Simulation summary

low cristobalite (silicon dioxide), (100)-oriented surface, thickness t = 5.0 Å | DFT (PBEsol) | E_surf: 0.69 J/m² [expt.: SiO2 (amorphous): mean surface energy = 0.26 J/m² (296 K, total surface energy, anhydrous, heat of solution)]
orthorhombic Ta-W compound TaW3 (Cmmm, No. 65), (010)-oriented surface, thickness t = 4.5 Å | vdW-DF-C09 (remark: doubtful: it includes the strain energy of another functional's geometry) | E_surf: 3.64 J/m²
hexagonal ZrTaN2 (zirconium tantalum nitride) (P-6m2, No. 187), (11-20)-oriented surface, thickness t = 9.2 Å | PET-OMAD-S (machine-learned potential) | E_surf: 2.58 J/m²
tetragonal LaScSi (lanthanum scandium silicide) (I4/mmm, No. 139), (100)-oriented surface, thickness t = 6.5 Å | DFT (PBE) | E_surf: 1.17 J/m²
trigonal W2MoTaN4 (tungsten molybdenum tantalum nitride) (P3m1, No. 156), (11-20)-oriented surface, thickness t = 7.2 Å | SevenNet-0 (machine-learned potential) | E_surf: 1.38 J/m²
tetrataenite (FeNi), (110)-oriented surface, thickness t = 8.7 Å | WC (remark: doubtful: it includes the strain energy of another functional's geometry) | E_surf: 2.76 J/m²
delafossite PdCoO2 (R-3m), (11-20) surface, 7.0 Å film | DFT-LDA | E_surf: 2.02 J/m²
orthorhombic ordered Zr0.5Ti0.5Si (Pmc2_1, No. 26), (010)-oriented surface, thickness t = 5.1 Å | PW91 (remark: doubtful: it includes the strain energy of another functional's geometry) | E_surf: 2.20 J/m²